First-principles data

The Al–C complex (Al(Si)–C(Si)) in β-silicon nitride (charge 0, spin 1/2, about C1 symmetry, nucleus: N with 2 Si at 1.71 Å and 1 Al at 1.84 Å, 2.71 Å from the atom with the most spin) was studied in DFT-HSE06, where its ¹⁴N isotropic hyperfine coupling constant equals 11.9 MHz, its nitrogen-14 anisotropic hyperfine parameter (A∥ − a)/2 equals 6.85 MHz, its ¹⁴N nuclear quadrupole coupling constant equals 0.97 MHz, its asymmetry of the EFG tensor equals 0.84, its spin density integrated over the atom's Voronoi cell equals 0.123 electrons and its PAW-sphere s spin population of the atom equals 0.006 electrons.
Within rev-vdW-DF2, CH3NH2_ads on molybdenum (110) (remark: this method missed its lab check) is found to have an adsorption energy, with more negative values meaning stronger binding of -1.28 eV and an energy of formation from CH4(g), NH3(g) and H2(g) of -0.25 eV.
gaseous ICl3 (name: iodine trichloride) was studied in ωB97X-D3(BJ), where its min. I-Cl distance (centre to ligand) equals 2.283 Å, its longest center-to-ligand I–Cl distance equals 2.419 Å, its min ∠Cl-I-Cl equals 88 deg and its max. bond angle Cl-I-Cl equals 177 deg.
A surface O atom (bonded to 2 Al; 4.9 Å below the adsorbate-free surface's top heavy atom) beside reacted CF2 (turned into CH2F2O (with H2O from the slab, with no bond to the surface)) on non-crystalline Al2O3 carrying 7.2 OH per nm² of surface (coverage 0.90 per nm²) was studied in r²SCAN+rVV10 (remark: one small patch, and a learned potential made the glass; the surface is metastable, as it has a lower form; other products may be lower), where its distance from O to its nearest bonded Al neighbour equals 1.70 Å and its longest O–Al bond length equals 1.71 Å.
Within r²SCAN+rVV10//rev-vdW-DF2, *SiHCl2 → *SiCl2 + *H on the Si/Ti-terminated Ti5Si3(0001) facet (remark: the same calculation in rev-vdW-DF2 missed its lab check; run without spin, with rev-vdW-DF2's change with spin added; the program warned about an electronic state) is found to have a reaction barrier measured from the adsorbed reactant of 0.44 eV.
the gas-phase dissociation Si(allyl)(OMe)3 → Si(OMe)3 + allyl was studied in PBE0-D3(BJ)//ωB97X-D3(BJ) (remark: not checked against measurements), where its bond strength (BDE, 0 K) equals 3.25 eV.
Within LAK on r²SCAN geometries, a Zn atom (bonded to 3 O and 1 H; to 4 O without the defect; 1.74 Å from the defect) at interstitial H (charge -1; as H on metal; nearest metals Zn at 1.7 Å, Zn at 1.7 Å, Zn at 1.8 Å, In at 2.9 Å and Zn at 3.3 Å) in amorphous mixed oxide of indium, gallium and zinc in the atomic proportions 5:1:6 (remark: such values missed their lab check; a learned potential made the glass; usually not the lowest form at this charge; includes a lasting rearrangement of the glass) is found to have a ⁶⁷Zn quadrupolar coupling constant C_Q of 23.8 MHz.
the isolated neutral H–Ca diatomic system (lowest electronic state found, head-on collision, by centre-of-mass energy) was studied in scalar-relativistic LDA (remark: not checked against measurements), where its r_min(E = 1000 eV) equals 0.1343 Å and its r_min(E = 3000 eV) equals 0.0637 Å.
The reaction Si-C + HBr → Si-Br + H-C of one molecule with one Si-C bond in amorphous Si28B24N54C8H10 cell representing SiBCN with 8 at.% H (at one 1.96 Å bond picked as typical, with the attacked Si bonded to 3 N and 1 C, and the leaving C to 1 B and 3 Si at angles of 80°, 108° and 134° to the bond) was studied in r²SCAN+rVV10 (remark: this method missed its lab check on reaction energies; the glass is a bond-switching model; other bonds change too; this glass's gap and easiest reactions may be those of defects; the molecule splits at another bond first), where its reaction Gibbs energy at 25 °C and 1 bar partial pressure of each gas equals -1.00 eV, its reaction Gibbs energy at 400 °C and 1 bar partial pressure of each gas equals -0.38 eV and its reaction Gibbs energy at 900 °C and 1 bar partial pressure of each gas equals 0.43 eV.
The N–N complex (N(O)–N(O)) in monoclinic hafnium oxide (charge -1, spin 1/2, on the O site with 4 Hf at a mean 2.20 Å and the O site with 4 Hf at a mean 2.20 Å, about Ci symmetry, nucleus: O with 3 Hf at 2.03 to 2.11 Å, 2.94 Å from the atom with the most spin, mean of 2 alike) was studied in DFT-HSE06 (remark: this charge is never the stable one), where its ¹⁷O A-tensor eigenvalue of smallest magnitude equals -1.50 MHz, its intermediate-magnitude principal value of the ¹⁷O hyperfine tensor equals -1.69 MHz, its ¹⁷O principal hyperfine coupling constant (largest in magnitude) equals -4.97 MHz and its core spin-polarisation contribution to A_iso(¹⁷O) equals 0.76 MHz.
the gas-phase dissociative ionization e⁻ + WF5(NHtBu) → WF5 + NHtBu⁺ (rearranged) + 2 e⁻ was studied in PBE0-D3(BJ)//ωB97X-D3(BJ) (remark: not checked against measurements), where its thermochemical threshold at 0 K equals 8.17 eV.
Within ωB97M(2)//PBE0-D3(BJ), the gas-phase reaction RhH(PF3)4 → RhH(PF3)3 + PF3 (remark: not checked against measurements) is found to have a reaction enthalpy ΔrH at T = 298 K of 139.5 kJ mol⁻¹.
Within PBEsol on HSE06 geometries, a Ga-for-Si substitution (Ga(Si)) in 4H-silicon carbide (4H polytype, charge 0, spin 1/2, on the hexagonal site of Si, about C1 symmetry) is found to have a spin population summed over all C atoms of 0.90 electrons, a spin population summed over all Ga atoms of 0.02 electrons and a spin population summed over all Si atoms of 0.08 electrons.
Within ωB97M-V//PBE0-D3(BJ), the gas-phase reaction IrF3 + H2 → IrHF2 + HF (remark: not checked against measurements) is found to have a reaction enthalpy ΔHr at T = 298 K of -105.3 kJ mol⁻¹, a reaction Gibbs free energy at 298 K and 1 bar of -110 kJ mol⁻¹, a reaction Gibbs free energy at 500 K and 1 bar of -113 kJ mol⁻¹ and a reaction Gibbs free energy at 700 K and 1 bar of -116 kJ mol⁻¹.
Within DFT-r2SCAN, an In atom (bonded to 5 O; to 6 O without the defect; 2.56 Å from the defect) at an O vacancy (charge 0; the missing O was bonded to 3 In and 1 Ga; nearest metals In at 1.5 Å, Ga at 1.8 Å, In at 2.6 Å, In at 2.7 Å and Ga at 3.2 Å) in low-density amorphous InGaZnO4 (5.53 g/cm³) (remark: not checked against measurements; a learned potential made the glass; includes a lasting rearrangement of the glass; with the core hole its sign may differ) is found to have an initial-state In 1s core-level shift (CLS) from the mean In binding energy in the defect-free film of 0.25 eV and an In 1s binding energy shift without final-state effects, relative to the same atom in the absence of the defect of 0.22 eV.
Within LAK on r²SCAN geometries, an O atom (neighbours Zn at 2.09 Å (which has 4 O), In at 2.12 Å (5 O), Zn at 2.12 Å (4 O), In at 2.14 Å (6 O); 2.45 Å from the defect) at an O vacancy holding one H (charge +1; as H on metal; the missing O was bonded to 1 In and 2 Zn; nearest metals Zn at 1.9 Å, In at 2.0 Å, Zn at 2.0 Å, In at 3.2 Å and Zn at 3.3 Å) in amorphous In-Zn oxide (In:Zn = 1:2) (remark: such values missed their lab check; a learned potential made the glass) is found to have a NQCC C_Q for ¹⁷O of 1.82 MHz and an asymmetry ηQ of the quadrupole coupling tensor of 0.89.
the 6-cation-layer free-standing (0001) slab of hexagonal wurtzite AlN (P63mc) (2×2 cell, with 3 × (NH2⁻ added on the positive face and H⁺ added on the negative face) per 33 Å² cell) was studied in r²SCAN+rVV10 (remark: not checked against measurements), where its bulk-normalized polar displacement at the slab center (component along the bulk polarization) equals 104 %, its abs. IP polar displacement, cations vs. anions, film center equals 0.000 Å and its mid-film polar displacement δz (cations relative to anions, z toward the positive face) equals 0.613 Å.
adsorbed GaCl3 on a bare β-Ga2O3 (010) surface (coverage 0.73 per nm², reacted: split into GaCl2 (on Ga and O) and Cl (on Ga), 1 Ga-Cl bond opened) was studied in rev-vdW-DF2//r²SCAN+rVV10 (remark: not checked against measurements; counts from the monomer, though the vapour can be largely dimers; the surface is metastable, as it has a lower form; other products may be lower), where its E_ads for reactive adsorption from the gas phase (negative if exothermic) equals -3.37 eV.
A Zn atom (bonded to 4 O at 1.89 to 2.05 Å) (the lower in coupling of 2 such) in amorphous In-Ga-Zn oxide (In:Ga:Zn = 3:2:1) (defect-free, quenched sample 2) was studied in HSE06 on r²SCAN geometries (remark: such values missed their lab check; a learned potential made the glass), where its ⁶⁷Zn quadrupolar coupling constant C_Q equals -28.2 MHz.
An Al self-interstitial (Al(i)) in CuAl in C2/m (having pushed one Cu off its site, cell with β = 125°) was studied in PBEsol + dilute-defect thermodynamics (remark: not checked against measurements), where its effective E_f of the defect in stoichiometric material at low T equals 0.95 eV.
Within PBEsol ΔSCF on r²SCAN+rVV10 geometries, a surface Si atom (bonded to H and 3 O; 1.4 Å below the adsorbate-free surface's top heavy atom) beside reacted SiH3(NiPr2) (split into C6H16NSi (on O) and H (on Si)) on dried amorphous SiO2, with strained, exposed Si and 1.4 free OH per nm² (coverage 0.69 per nm²) (remark: its lab check passed, but had no case like this; one small patch, and a learned potential made the glass; the surface is metastable, as it has a lower form; other products may be lower) is found to have a Si 2p3/2 core-electron binding energy (CEBE) from the adsorbate-free substrate's vacuum level on a scale anchored to one measured line of 108.25 eV and a Si 2p3/2 chemical shift referenced to the substrate's own Si 2p3/2 line of -0.32 eV.
Within ωB97M-V//PBE0-D3(BJ), the gas-phase reaction Hf2F8 → 2 HfF4 (remark: not checked against measurements) is found to have an enthalpy of dissociation at 298 K of 100.7 kJ mol⁻¹.
Within DD-PBE0, interstitial H in amorphous In-Ga-Zn oxide (In:Ga:Zn = 4:1:1) (mean over samples, Fermi level at the conduction band minimum, against ½H2) (remark: a learned potential made the glass; the activation energy is too high, to judge by measurements) is found to have a formation plus migration energy for long-range diffusion, from the lowest-energy site, charge state +1 of 0.29 eV.
Substitutional Ge on the Al site at the 1/2⟨110⟩ edge dislocation in aluminum in Fm-3m (Burgers vector 1/2⟨110⟩, line along ⟨112⟩, glide plane (111), one defect per 9.8 Å of line) was studied in DFT-PBEsol, where its nearest-neighbor distance of Ge at the dislocation core equals 2.75 Å, its Löwdin charge on Ge at the dislocation core equals -0.08 e, its distance r from the core center, most stable site equals 2.7 Å and its excess Voronoi cell volume at its preferred segregation site in the solute-free core equals 7.9 %.